First-principles data

Crystal & Symmetry & Method & Result \\
\hline
In$_{4}$MnS$_{8}$Sn & R3m, rhombohedral & r²SCAN & mean on site force constant (Mn) 77 N/m; mean on site force constant (In) 111 N/m; mean on site force constant (Sn) 109 N/m; mean on site force constant (S) 102 N/m \\
BaLu$_{2}$O$_{4}$ & Fd-3m, cubic & r²SCAN & mean on site force constant (Ba) 142 N/m; mean on site force constant (Lu) 219 N/m; mean on site force constant (O) 149 N/m \\
Cu$_{2}$La$_{2}$O$_{2}$STe & P4mm, tetragonal & r²SCAN & mean on site force constant (La) 178 N/m; mean on site force constant (Cu) 34 N/m; mean on site force constant (O) 137 N/m; mean on site force constant (Te) 104 N/m; mean on site force constant (S) 90 N/m \\
AsCdPSi & Cc, monoclinic & r²SCAN & mean on site force constant (Cd) 93 N/m; mean on site force constant (Si) 218 N/m; mean on site force constant (As) 173 N/m; mean on site force constant (P) 186 N/m \\
AuPSi & R3m, rhombohedral & r²SCAN & mean on site force constant (Au) 95 N/m; mean on site force constant (Si) 246 N/m; mean on site force constant (P) 249 N/m \\
CrCu$_{2}$GaO$_{4}$ & P-3m1, trigonal & r²SCAN+U & mean on site force constant (Cu) 170 N/m; mean on site force constant (Ga) 281 N/m; mean on site force constant (Cr) 369 N/m; mean on site force constant (O) 260 N/m \\
O$_{6}$RhScSr$_{3}$ & R-3c, rhombohedral & r²SCAN & mean on site force constant (Sr) 125 N/m; mean on site force constant (Sc) 264 N/m; mean on site force constant (Rh) 527 N/m; mean on site force constant (O) 167 N/m \\
AgMgRhF6 & P-31c & r²SCAN & mean on site force constant (Ag) 57 N/m; mean on site force constant (Mg) 182 N/m; mean on site force constant (Rh) 594 N/m; mean on site force constant (F) 135 N/m \\
UO$_{2}$(H$_{2}$PO$_{2}$)$_{2}$·H$_{2}$O & P2$_{1}$/c, monoclinic & r²SCAN+rVV10 & mean on site force constant (U) 766 N/m; mean on site force constant (H) 190 N/m; mean on site force constant (P) 883 N/m; mean on site force constant (O) 344 N/m \\
spinel Cr$_{2}$CuTe$_{4}$ & - & r²SCAN+rVV10 & mean on site force constant (Cu) 88 N/m; mean on site force constant (Cr) 136 N/m; mean on site force constant (Te) 118 N/m \\
ZnBeSe2 & I-42d & r²SCAN & mean on site force constant (Zn) 107 N/m; mean on site force constant (Be) 115 N/m; mean on site force constant (Se) 156 N/m \\
Ga$_{3}$Tb & P6$_{3}$/mmc, hexagonal & r²SCAN & mean on site force constant (Tb) 109 N/m; mean on site force constant (Ga) 87 N/m \\
CoLaO$_{6}$Se & P312, trigonal & r²SCAN+U & mean on site force constant (La) 158 N/m; mean on site force constant (Co) 521 N/m; mean on site force constant (Se) 637 N/m; mean on site force constant (O) 249 N/m \\
BrCrS & Pmmn, orthorhombic & r²SCAN+rVV10 & mean on site force constant (Cr) 192 N/m; mean on site force constant (S) 160 N/m; mean on site force constant (Br) 85 N/m \\
Ba$_{2}$H$_{6}$Pt & Cmce, orthorhombic & r²SCAN & mean on site force constant (Ba) 76 N/m; mean on site force constant (Pt) 314 N/m; mean on site force constant (H) 70 N/m \\
Cd3BeTe4 & P-43m & r²SCAN+rVV10 & mean on site force constant (Cd) 80 N/m; mean on site force constant (Be) 79 N/m; mean on site force constant (Te) 112 N/m \\
CaCrO$_{6}$Te & P-31c, trigonal & r²SCAN & mean on site force constant (Ca) 101 N/m; mean on site force constant (Cr) 450 N/m; mean on site force constant (Te) 723 N/m; mean on site force constant (O) 238 N/m \\
Ba$_{5}$O$_{15}$Ta$_{4}$ & P-3m1, trigonal & r²SCAN & mean on site force constant (Ba) 113 N/m; mean on site force constant (Ta) 545 N/m; mean on site force constant (O) 198 N/m \\
Ni3Cu & P4/mmm & r²SCAN & mean on site force constant (Ni) 163 N/m; mean on site force constant (Cu) 146 N/m \\
In$_{2}$SeTe$_{2}$ & Cc, monoclinic & r²SCAN+rVV10 & mean on site force constant (In) 122 N/m; mean on site force constant (Te) 100 N/m; mean on site force constant (Se) 101 N/m \\
Fe$_{3}$O$_{8}$VZn$_{2}$ & C2/m, monoclinic & r²SCAN+U & mean on site force constant (Zn) 159 N/m; mean on site force constant (Fe) 236 N/m; mean on site force constant (V) 299 N/m; mean on site force constant (O) 199 N/m \\
Br$_{4}$STl$_{6}$ & P4/mnc, tetragonal & r²SCAN+rVV10 & mean on site force constant (Tl) 31 N/m; mean on site force constant (S) 64 N/m; mean on site force constant (Br) 29 N/m \\
Ca$_{2}$MnO$_{6}$Sb & P-1, triclinic & r²SCAN+U & mean on site force constant (Ca) 127 N/m; mean on site force constant (Mn) 299 N/m; mean on site force constant (Sb) 583 N/m; mean on site force constant (O) 195 N/m \\
PSbSnZn & I2$_{1}$2$_{1}$2$_{1}$, orthorhombic & r²SCAN+rVV10 & mean on site force constant (Zn) 97 N/m; mean on site force constant (Sn) 158 N/m; mean on site force constant (Sb) 149 N/m; mean on site force constant (P) 146 N/m \\
Ti3C2N & Immm & r²SCAN & mean on site force constant (Ti) 259 N/m; mean on site force constant (C) 265 N/m; mean on site force constant (N) 226 N/m \\
CLiNS & Pnma, orthorhombic & r²SCAN+rVV10 & mean on site force constant (Li) 33 N/m; mean on site force constant (C) 750 N/m; mean on site force constant (N) 580 N/m; mean on site force constant (S) 234 N/m \\
GaLa$_{2}$MnO$_{6}$ & P2$_{1}$/c, monoclinic & r²SCAN+U & mean on site force constant (La) 180 N/m; mean on site force constant (Mn) 326 N/m; mean on site force constant (Ga) 265 N/m; mean on site force constant (O) 164 N/m \\
Co$_{3}$Ga$_{2}$Sm & P6/mmm, hexagonal & r²SCAN & mean on site force constant (Sm) 104 N/m; mean on site force constant (Co) 118 N/m; mean on site force constant (Ga) 125 N/m \\
CoDyIn$_{5}$ & P4/mmm, tetragonal & r²SCAN & mean on site force constant (Dy) 112 N/m; mean on site force constant (Co) 105 N/m; mean on site force constant (In) 91 N/m \\
AlAuY & Pnma, orthorhombic & r²SCAN & mean on site force constant (Y) 97 N/m; mean on site force constant (Au) 99 N/m; mean on site force constant (Al) 104 N/m \\
B$_{2}$Cd$_{2}$O$_{5}$ & P-1, triclinic & r²SCAN & mean on site force constant (Cd) 144 N/m; mean on site force constant (B) 610 N/m; mean on site force constant (O) 338 N/m \\
Mn3Ga2O8 & C2/m & r²SCAN+U & mean on site force constant (Mn) 397 N/m; mean on site force constant (Ga) 282 N/m; mean on site force constant (O) 241 N/m \\